Computed values

| Crystal | Symmetry | System | measured | Theory | Work function [eV] |
|---|---|---|---|---|---|
| hexagonal Zn$_{4}$Al$_{3}$(0001) surface | No. 176 | 4.6 Å thick layer | - | PBEsol | 4.29 |
| Nb5Se4 | I4/m | (110) surface, 20.9 Å film | - | MVS | 3.76 |
| hexagonal Hf$_{2}$ZrNbN$_{4}$(11$\bar{2}$0) surface | No. 187 | 7.7 Å thick layer | - | HSE06 | 4.02 |
| tetragonal V$_{4}$Pd$_{5}$(001) surface | No. 139 | 5.5 Å thick layer | - | r2SCAN | 4.41 |
| tetragonal HfZr$_{2}$Ag(110) surface | No. 123 | 6.7 Å thick layer | - | PBEsol | 3.92 |
| tetragonal MgCo$_{3}$Al$_{2}$(110) surface | No. 123 | 6.1 Å thick layer | - | PBEsol | 4.60 |
| tetragonal MgTiZn(001) surface | No. 129 | 10.3 Å thick layer | - | MS-B86bl | 3.64 |
| rhombohedral RhPt(10$\bar{1}$1) surface | No. 166 | 4.7 Å thick layer | - | r²SCAN+SOC | 5.41 |
| CrB-type NbB | Cmcm | (100) surface, 9.8 Å film | NbB (Cmcm): work function 3.58 eV (extrapolated to 0 K from linear high-temperature dependence) | r²SCAN+D3(BJ)-ATM | 4.00 |
| cubic TaMn$_{2}$Ge(110) surface | No. 225 | 10.4 Å thick layer | - | r2SCAN | 4.50 |
| hexagonal NiZn$_{2}$Al$_{6}$(10$\bar{1}$0) surface | No. 189 | 17.9 Å thick layer | - | MGGAC | 4.62 |
| orthorhombic Pd$_{3}$S(100) surface | No. 63 | 3.7 Å thick layer | - | r2SCAN | 4.31 |
| La2PdGa | P4/mmm | (110) surface, 12.9 Å film | - | HSE06 | 2.76 |
| HfMoSi | P-62m | (10-10) surface, 6.1 Å film | - | HSE06 | 4.03 |
| tetragonal CaRh$_{2}$GaGe(100) surface | No. 107 | 6.2 Å thick layer | - | HSE06 | 3.98 |
| BaMnN$_{3}$ | - | film with its surfaces parallel to the (100) planes, roughly 8 angstroms thick, using the ordered phase's crystallographic axes, outermost manganese atoms replaced by technetium | - | PBEsol | 3.82 |
| tetragonal Ag$_{9}$Cu(101) surface | No. 123 | 8.5 Å thick layer | - | HSE06 | 4.04 |
| YScGa | - | (100) film, about 8 Å thick (on the ordered crystal's own axes), with Cd for the outermost Ga | - | LDA | 3.80 |
| rhombohedral Ti$_{3}$InS$_{6}$(11$\bar{2}$0) surface | No. 148 | 8.7 Å thick layer | - | r2SCAN | 5.03 |
| CrRh$_{8}$ | - | film with its surfaces parallel to the (100) planes, film thickness ~8 Å, {110}-oriented with respect to the parent cubic axes, Ir in place of the outermost Rh | - | HSE06 | 4.75 |
| monoclinic Ba$_{3}$Au$_{2}$Ge$_{4}$(110) surface | No. 12 | 8.3 Å thick layer | - | TM | 3.04 |
| rhombohedral Rh$_{3}$Ga$_{2}$Al$_{2}$(0001) surface | No. 166 | 20.2 Å thick layer | - | GAM | 4.45 |
| orthorhombic AgCu$_{5}$(010) surface | No. 38 | 3.9 Å thick layer | - | r²SCAN+D3(BJ) | 4.41 |
| tetragonal NbPd(101) surface | No. 123 | 6.9 Å thick layer | - | SCAN+rVV10 | 4.70 |
| orthorhombic In$_{5}$AlAs$_{3}$Sb$_{3}$(110) surface | No. 38 | 8.2 Å thick layer | - | LDA | 4.40 |
| tetragonal Y$_{3}$Cu(110) surface | No. 123 | 12.2 Å thick layer | - | r²SCAN+SOC | 2.91 |
| Co3Si | I4/mmm | (100) surface, 7.1 Å film | - | PBEsol | 4.90 |
| tetragonal Ti$_{3}$RhPt$_{2}$(101) surface | No. 123 | 10.9 Å thick layer | - | HISS | 4.30 |
| tetragonal BaZnGe$_{3}$(100) surface | No. 107 | 7.1 Å thick layer | - | PBEsol | 3.53 |
| monoclinic Ti$_{2}$Cr$_{2}$C$_{3}$(110) surface | No. 12 | 11.3 Å thick layer | - | HSE06 | 2.93 |
| HfZr3N4 | P4/mmm | (110) surface, 11.4 Å film | - | LDA | 2.67 |
| PtGe$_{2}$ | - | film with its surfaces parallel to the (110) planes, around 11 angstroms thick, outermost platinum swapped out for nickel | - | PBEsol | 4.69 |